Calculated properties

Hf$_{2}$AlC [P6$_{3}$/mmc, #194], constrained to the Ta$_{2}$AlC lattice by optB86b-vdW -> electronic DOS in a window of about ±0.2 eV centered on the Fermi energy 0.375 states/eV per atom
V2CoMg [F-43m] by BEEF-vdW -> electronic DOS in a window of about ±0.2 eV centered on the Fermi energy 0.476 states/eV per atom, ⟨v$_{F}$⟩ 1.610 10⁵ m/s, DOS spin polarization near E$_{F}$ -48.74 %, G$_{Hill}$ 50.59 GPa, VRH-averaged elastic modulus E 134.0 GPa, single-crystal elastic constant C11 199.6 GPa
Zr$_{2}$PtPd$_{3}$Si$_{4}$ [P-4m2, #115] by vdW-DF2 -> electronic DOS in a window of about ±0.2 eV centered on the Fermi energy 0.478 states/eV per atom
Cu$_{5}$Ge [C2/m, #12], -2.4% (100) biaxial strain by DFT (PBEsol) -> electronic DOS in a window of about ±0.2 eV centered on the Fermi energy 0.298 states/eV per atom, E(ε) − E(0) 10.90 meV atom⁻¹, mean biaxial stress (tension positive) -6.026 GPa
Ni$_{3}$Si [Pm-3m, #221], -1% (110) biaxial strain by DFT (r2SCAN) -> electronic DOS in a window of about ±0.2 eV centered on the Fermi energy 0.538 states/eV per atom, ⟨v$_{F}$⟩ 1.590 10⁵ m/s, E(ε) − E(0) 3.023 meV atom⁻¹, mean biaxial stress (tension positive) -4.729 GPa
Ir$_{3}$Si [I4/mcm, #140] by OFR2 (remark: doubtful: the average over energy may be far from the value at the Fermi level itself, and can even change the other way) -> electronic DOS in a window of about ±0.2 eV centered on the Fermi energy 0.573 states/eV per atom
V$_{2}$GaC MAX phase by DFT (r2SCAN) -> electronic DOS in a window of about ±0.2 eV centered on the Fermi energy 0.564 states/eV per atom
La$_{2}$YO$_{2}$ [I4/mmm, #139] by DFT (LDA) -> electronic DOS in a window of about ±0.2 eV centered on the Fermi energy 1.629 states/eV per atom
Hf$_{2}$MnCo$_{3}$ [R-3m, #166], -1.5% (0001) biaxial strain by DFT (r2SCAN) -> electronic DOS in a window of about ±0.2 eV centered on the Fermi energy 0.646 states/eV per atom, DOS spin polarization near E$_{F}$ -26.66 %, largest on-site spin moment 2.795 μ_B
Mo$_{3}$Co$_{2}$NiSi$_{3}$ [P3m1, #156], -2% uniaxial strain parallel to [1-100] by hybrid DFT (HSE06) -> electronic DOS in a window of about ±0.2 eV centered on the Fermi energy 0.386 states/eV per atom, E(ε) − E(0) 1.246 meV atom⁻¹, stress along the uniaxial loading direction (positive for tension) -1.954 GPa
HfMnGaC [P-6m2, #187], spin-unpolarized by DFT (r2SCAN) -> electronic DOS in a window of about ±0.2 eV centered on the Fermi energy 0.822 states/eV per atom, E − E$_{FM}$ (FM-initialized reference) 468.6 meV per Mn atom
Fe5Pt4Ni [Pmmm], +3.6% biaxial strain in the (001) plane by DFT (r2SCAN) -> electronic DOS in a window of about ±0.2 eV centered on the Fermi energy 0.633 states/eV per atom, DOS spin polarization near E$_{F}$ -56.13 %, largest on-site spin moment 3.335 μ_B, E(ε) − E(0) 38.83 meV atom⁻¹, mean biaxial stress (tension positive) 12.26 GPa